First-principles data

With r2SCAN+rVV10//rev-vdW-DF2, we obtain for the elementary step CH2C(C)C* + O* → CHC(C)C* + OH* on Ru(10-15) (remark: the same calculation in rev-vdW-DF2 missed its lab check) an energy barrier measured from the isolated adsorbed reactants of 2.17 eV.